Sr$_{4}$ZnGa$_{3}$ (space group Imm2, no. 44) by r2SCAN → L* value 76, CIELAB red-green coordinate a* 2, colour coordinate b* 2, C* 3
TaNbNi (space group Ima2) by r2SCAN → L* value 81, CIELAB red-green coordinate a* 0.00, colour coordinate b* 6, C* 6
Sc$_{3}$Au$_{5}$ (space group P-62m, no. 189) by r2SCAN → L* value 79, CIELAB red-green coordinate a* -7, colour coordinate b* 8, C* 11
MnPt$_{2}$Cu (space group I4/mmm, no. 139) by r2SCAN → L* value 79, CIELAB red-green coordinate a* 0.00, colour coordinate b* -1, C* 1
tetragonal spinel CuMn$_{2}$O$_{4}$ by r²SCAN+U → L* value 62, CIELAB red-green coordinate a* 19, colour coordinate b* 39, C* 43
Sc$_{6}$Ge$_{2}$SiSe$_{3}$ (space group C2/m, no. 12) by r2SCAN → L* value 70, CIELAB red-green coordinate a* 2, colour coordinate b* 3, C* 4
Sr$_{3}$In$_{8}$Ge$_{3}$ (space group Immm, no. 71) by r2SCAN → L* value 85, CIELAB red-green coordinate a* 0.00, colour coordinate b* -1, C* 1
MoAlSi (space group Fdd2, no. 43) by r2SCAN → L* value 74, CIELAB red-green coordinate a* 1, colour coordinate b* 6, C* 6
PaHBr2 (space group R3m) by r²SCAN+rVV10 → L* value 35, CIELAB red-green coordinate a* 3, colour coordinate b* -11, C* 11
V$_{3}$Rh (space group Cmcm, no. 63) by r2SCAN → L* value 83, CIELAB red-green coordinate a* 2, colour coordinate b* 4, C* 4
YbGa$_{2}$Al$_{2}$ (space group I4/mmm, no. 139) by r2SCAN → L* value 79, CIELAB red-green coordinate a* 0.00, colour coordinate b* -3, C* 3
Ba$_{4}$Ir$_{3}$O$_{10}$ (space group P2$_{1}$/c, no. 14) by r2SCAN → L* value 44, CIELAB red-green coordinate a* -6, colour coordinate b* -10, C* 11
HfIrGe (space group P-62m, no. 189) by r2SCAN → L* value 75, CIELAB red-green coordinate a* 1, colour coordinate b* 2, C* 2
SrNiZnGa (space group R3m) by r2SCAN → L* value 76, CIELAB red-green coordinate a* 3, colour coordinate b* 1, C* 3
Y2PtAgAl4 (space group Amm2) by r2SCAN → L* value 79, CIELAB red-green coordinate a* 1, colour coordinate b* 2, C* 2
AgAu$_{2}$ (space group P-3m1, no. 164) by r2SCAN → L* value 90, CIELAB red-green coordinate a* 2, colour coordinate b* 19, C* 19